Task: estimate the r2SCAN with HSE06's shift result for a-Nb₁₇.₆Si₁₂.₈O₆₉.₆ (remark: a learned potential made the glass).
Answer: calculated Tauc gap 4.472 eV and refractive index at 633 nm 1.839

Task: estimate the r2SCAN with HSE06's shift result for a-Si₁₉.₄Zr₆.₅Ca₅.₄B₄.₇O₆₄.₁ (remark: a learned potential made the glass).
Answer: calculated Tauc gap 5.973 eV and refractive index at 633 nm 1.626